Ga2Al3NP4 (R3m, #160)
functional: r2SCAN+D3(BJ)
remark: doubtful: it includes the strain energy of another functional's geometry
formation energy: -0.6 eV per atom

CaLaGdCu6 (P63/mmc, #194)
functional: hybrid DFT (HSE06)
remark: doubtful: it includes the strain energy of another functional's geometry
formation energy: -0.1 eV per atom

MnAu2In (Pmmm)
functional: DFT (LDA)
formation energy: 0.0 eV per atom

HfV3SiC2 (Cmcm, #63)
functional: DFT (r2SCAN)
formation energy: -0.6 eV per atom

Ca2MgSO6 (Fm-3m)
functional: DFT-PBEsol
formation energy: -2.3 eV per atom

Ti3Ru4Ir2Al3 (P-3m1)
functional: MACE-MPA-0 (machine-learned potential)
formation energy: -0.9 eV per atom

Hg3BeS4 (R3m, #160)
functional: PET-OMAD-S (machine-learned potential)
formation energy: -0.3 eV per atom

CdHg2S2Se (Cmc21, #36)
functional: DFT (LDA)
remark: doubtful: it includes the strain energy of another functional's geometry
formation energy: -0.4 eV per atom

ordered Mg0.5Zn0.5In2Se4 (R3m, #160)
functional: PET-OMat-S (machine-learned potential)
formation energy: -0.6 eV per atom

FePd2Ni6 (C2/m)
functional: PET-OMat-S (machine-learned potential)
formation energy: 0.0 eV per atom

AgCu2TiSe4 (I-42m, #121)
functional: DFT (r2SCAN)
formation energy: -0.5 eV per atom

BeMg6Te7 (R3, #146)
functional: hybrid DFT (HSE06)
formation energy: -0.9 eV per atom

ordered Ta1.5Nb1.5In (I4mm, #107)
functional: DFT-PBEsol
formation energy: 0.0 eV per atom

Bi2SeTe2 (R3m, #160)
functional: rev-vdW-DF2
formation energy: -0.3 eV per atom
experiment: Bi2SeTe2 (R-3m): formation enthalpy = -112 kJ/mol

CaAuAs (P-6m2, #187)
functional: DFT-PBEsol
formation energy: -0.8 eV per atom

Hf3P4 (C2/m, #12)
functional: DFT (r2SCAN)
formation energy: -1.1 eV per atom

In3AlAs2Sb2 (Pmm2)
functional: DFT-PBEsol
formation energy: -0.1 eV per atom

Zr3VAu2 (Cm, #8)
functional: PET-MAD-S 1.6 (machine-learned potential)
remark: doubtful: it relaxed to a cell whose proportions differ from the given one's by over 8%
formation energy: -0.3 eV per atom

MnAg5 (Cmmm)
functional: hybrid DFT (HSE06)
formation energy: 0.0 eV per atom

Co3CuAl4 (P2/m, #10)
functional: DFT-PBEsol
formation energy: -0.4 eV per atom

KRb3Li4Te4 (P-1)
functional: hybrid DFT (HSE06)
formation energy: -1.2 eV per atom

Sc2TeSe (P4/mmm)
functional: DFT (r2SCAN)
formation energy: -1.5 eV per atom

SnZnSSe (P3m1, #156)
functional: LAK
remark: doubtful: it includes the strain energy of another functional's geometry
formation energy: -0.6 eV per atom

RbKHgSb (F-43m, #216)
functional: DFT (r2SCAN)
formation energy: -0.3 eV per atom

ZrFeRhTl (F-43m, #216)
functional: SCAN
formation energy: -0.2 eV per atom

MgAl2SnO6 (R3, #146)
functional: DFT (r2SCAN)
formation energy: -2.8 eV per atom

HfPd2Al (P63/mmc)
functional: PET-OMAD-S (machine-learned potential)
formation energy: -0.8 eV per atom

Zr4AlSiC2 (P-6m2, #187)
functional: MS2
remark: doubtful: it includes the strain energy of another functional's geometry
formation energy: -0.8 eV per atom

HoTeH (P-6m2)
functional: DFT-PBEsol
remark: not the ground state
formation energy: -1.1 eV per atom

LaW2Si2C (P4/mmm)
functional: DFT (r2SCAN)
formation energy: -0.4 eV per atom

C15 Laves phase TaV2
functional: DFT (r2SCAN)
remark: doubtful: it includes the strain energy of another functional's geometry
formation energy: -0.1 eV per atom

C6H8N3S5Re (P-1, #2)
functional: r2SCAN+D3(BJ)
formation energy: -0.2 eV per atom